a slab model of the monoclinic Hf$_{0.5}$Zr$_{0.5}$O$_{2}$ ($\bar{1}$11) surface (P21/c, free-standing, 5 cation layers) (1×2 slab model, Hf and Zr on alternating atomic planes, nothing adsorbed) was studied in one-shot HSE06 on r²SCAN+rVV10 orbitals and geometries (remark: not checked against measurements), where its surface energy σ (mean of both faces) equals 1.08 J m⁻² and its ΔE vs. bulk monoclinic (P21/c) equals 296.3 meV per cation. Within LDA on r²SCAN+rVV10 geometries, a free-standing (001) film of 6 cation layers cut from monoclinic (P21/c) HfO2 (with 2 HCl taken up on each face per 26 Å² cell) (remark: not checked against measurements) is found to have a surface energy σ (mean of both faces, relative to the crystal and free HCl at 0 K) of -0.38 J m⁻², a total energy referenced to the bulk monoclinic (P21/c) crystal and isolated HCl molecules at T = 0 K of -105.3 meV per cation and an E$_{ads}$ per HCl on the clean slab (negative if exothermic) of -1.951 eV. a free-standing (110) slab of polar orthorhombic (Pca21) ZrO$_{2}$ with 8 cation layers (polar c axis, 1 O adsorbed as peroxide per 37 Å² cell on each surface) was studied in LDA on r²SCAN+rVV10 geometries (remark: not checked against measurements), where its surface energy σ (mean of both faces, relative to the crystal and free O2 at 0 K) equals 1.53 J m⁻², its total energy referenced to the bulk monoclinic (P21/c) crystal and isolated O$_{2}$ molecules at T = 0 K equals 482.9 meV per cation, its parent-crystal ΔE vs. bulk monoclinic (P21/c) equals 40.1 meV per cation, its E$_{ads}$ per O bound as peroxide (vs. bare film + O$_{2}$, negative if favorable) equals -0.453 eV and its absolute electrostatic potential energy difference between the vacuum regions on either side of the slab equals 0.01 eV.